Computed values

Calculations on the gas-phase oxidative addition RhCl(CO)2 + SiH2Cl2 → RhH(SiHCl2)Cl(CO)2 with ωB97X-D3(BJ) yield a Hirshfeld charge on the Rh in the product of 0.19 e.
With ωB97X-D3(BJ), we obtain for the gas-phase oxidative addition Rh(acac)(cod) + HCl → RhH(acac)(cod)Cl (acac: acetylacetonate, cod: 1,5-cyclooctadiene) (remark: a species has a lower, rearranged form) a Hirshfeld charge on the Rh in the product of 0.45 e.
Calculations on the gas-phase oxidative addition Rh(EtCp) + Si2H6 → Rh(EtCp)(SiH3)2 with ωB97X-D3(BJ) (remark: a species has a lower, rearranged form) yield a Hirshfeld charge on the Rh in the product of 0.23 e.
Calculations on the gas-phase oxidative addition RhH(CO)3 + SiH4 → RhH2(SiH3)(CO)3 with ωB97X-D3(BJ) yield a Hirshfeld charge on the Rh in the product of 0.17 e.
With ωB97X-D3(BJ), we obtain for the formation of [RhH(acac)Cl] from [Rh(acac)] and HCl by gas-phase oxidative addition (acac: acetylacetonate) a Hirshfeld charge on the Rh in the product of 0.46 e.